Computed values

the gas-phase dissociative electron attachment e⁻ + TaF5(C2H4) → TaF4(C2H4) + F⁻ / r2SCAN-D4//ωB97X-D3(BJ) (remark: not checked against measurements) / thermodynamic threshold (T = 0 K) 2.30 eV
short-circuited ZrB2(0001)/Hf0.5Zr0.5O2(001)/ZrB2(0001) capacitor with a polar Pca2_1 film and B-terminated electrodes, t_FE = 8 cation layers, ordered alloy, ZrB2 (AlB2 type) strained to match the FE, single domain, abrupt electrode/FE interfaces, P = 0 for cubic fluorite / PBEsol on r2SCAN+rVV10 geometries (remark: the same calculation in HSE06 missed its lab check) / electron barrier height for polarization directed away from the interface 1.72 eV / electron SBH at the interface on the head side of the polarization vector 2.07 eV / hole Schottky barrier height with polarization pointing away from the interface 2.37 eV / Schottky barrier for holes Φ_Bp (P toward the contact) 2.02 eV
monoclinic hafnium oxide, ruthenium-on-hafnium substitution, charge +1, spin 3/2, about C1 symmetry, nucleus: O with 1 Ru at 1.93 Å and 2 Hf at 2.11 Å, 1.93 Å from the atom with the most spin / HSE06 / principal component of A(¹⁷O) with the smallest absolute value -2.11 MHz / oxygen-17 hyperfine interaction tensor eigenvalue with the middle absolute value 4.38 MHz / ¹⁷O A-tensor eigenvalue of largest magnitude -13.2 MHz / core-polarization contribution to the ¹⁷O isotropic hyperfine coupling constant 3.71 MHz
amorphous indium gallium oxide (In:Ga = 2:1) with self-trapped holes forming a peroxide defect of charge +2, on atoms within a few Å of an O site at the top of the valence band, originally bonded to In at 2.14 Å, In at 2.19 Å, In at 2.20 Å, In at 2.27 Å, Fermi level at the conduction band minimum, against the perfect film / HISS (remark: a learned potential made the glass; not checked against measurements, and a related check on crystals missed; one site in one model) / ΔE_f (charge +2) 3.21 eV